Formula	System	Method	Remark	Result
an isolated pair of neutral Ne and Rh atoms	lowest electronic state found, spin-unrestricted	scalar-relativistic r2SCAN	-	net number of unpaired spins at a separation of 0.2 Å 1; net number of unpaired spins at a separation of 0.25 Å 1; net number of unpaired spins at a separation of 0.3 Å 1; net number of unpaired spins at a separation of 0.35 Å 1; net number of unpaired spins at a separation of 0.4 Å 1; net number of unpaired spins at a separation of 0.45 Å 1
free pair of neutral palladium and lead atoms	spin-polarized (unrestricted), lowest state found	scalar-relativistic CCSD(T)	unlike r2SCAN's	net number of unpaired spins at a separation of 1.6 Å 0.00
free pair of neutral niobium and hafnium atoms	spin-polarized (unrestricted), lowest state found	scalar-relativistic LDA	unlike r2SCAN's	net number of unpaired spins at a separation of 0.35 Å 3; net number of unpaired spins at a separation of 1.8 Å 3
free pair of neutral lanthanum and lutetium atoms	spin-polarized (unrestricted), lowest state found	scalar-relativistic r2SCAN	spin-contaminated, so the true ground state's may differ	net number of unpaired spins at a separation of 0.6 Å 0.00; net number of unpaired spins at a separation of 0.7 Å 0.00